Computed values

1. Ga2O3 in the amorphous phase, H atom (neighbours Ga at 1.75 Å (which has 4 O), Ga at 1.78 Å (4 O); nearest O at 2.38 and 2.69 Å) at an O vacancy holding one H (charge 0; as H on metal; the missing O was bonded to 3 Ga; nearest metals Ga at 1.9 Å, Ga at 2.0 Å, Ga at 3.0 Å, Ga at 3.0 Å and Ga at 3.0 Å): HSE06 on r2SCAN geometries (remark: a learned potential made the glass; this form is never the stable one in HSE06) atomic s spin population ρ_s in the PAW sphere 0.003 electrons
2. InGaZnO4 quenched into the amorphous state at 270 K ps⁻¹, In atom (neighbours O at 2.06, 2.09, 2.11, 2.20 and 2.35 Å; nearest metal Ga at 2.92 Å; 2.33 Å from the defect) at an O vacancy (charge +1; the missing O was bonded to 2 In and 1 Ga; nearest metals Ga at 1.3 Å, In at 2.3 Å, In at 3.0 Å, Zn at 3.1 Å and Zn at 3.6 Å): HSE06 on r2SCAN geometries (remark: a learned potential made the glass; it may ionize in a larger cell; this form is never the stable one in HSE06) atomic s spin population ρ_s in the PAW sphere 0.014 electrons, p-projected spin density integrated over the atomic PAW sphere 0.010 electrons, n_d↑ − n_d↓ in the atom's PAW sphere 0.004 electrons
3. amorphous In-Zn-O with In:Zn = 1:2, O atom (neighbours Zn at 1.94 Å (which has 4 O), Zn at 1.95 Å (4 O), Zn at 2.02 Å (4 O), In at 2.30 Å (4 O); 3.5 Å from the defect) at an O vacancy (charge +1; the missing O was bonded to 1 In and 3 Zn; nearest metals In at 2.2 Å, Zn at 2.4 Å, Zn at 2.5 Å, Zn at 2.6 Å and Zn at 3.3 Å): HSE06 on r2SCAN geometries (remark: a learned potential made the glass; the structure isn't a minimum in HSE06; it may ionize in a larger cell; this form is never the stable one in HSE06) atomic s spin population ρ_s in the PAW sphere 0.008 electrons, p-projected spin density integrated over the atomic PAW sphere 0.062 electrons
4. amorphous In-Ga-O with In:Ga = 1:5, Ga atom (neighbours O at 1.86, 1.89 and 1.89 Å; nearest metal Ga at 2.80 Å; 1.6 Å from the defect) with the most spin in its sphere at an O vacancy (charge +1; the missing O was bonded to 3 Ga; nearest metals Ga at 1.6 Å, Ga at 1.8 Å, Ga at 2.1 Å, Ga at 3.2 Å and Ga at 3.9 Å): HSE06 on r2SCAN geometries (remark: a learned potential made the glass; this form is never the stable one in HSE06) atomic s spin population ρ_s in the PAW sphere 0.085 electrons, p-projected spin density integrated over the atomic PAW sphere 0.100 electrons, n_d↑ − n_d↓ in the atom's PAW sphere 0.015 electrons